DFT results

the intermediate in the aqueous cleavage of the Ga-N bond of Ga(NH2)2(NH3)-NHGa(NH2)2(NH3) (a cluster model of GaN) by HF, 3 further explicit waters, etchant at 1 mol/L, a path on which the metal first binds the new group; at this point: with the bond whole and a new group other than water on the metal / B3LYP-D4/C-PCM / Ga-N distance (bond to the leaving group): 2.065 Å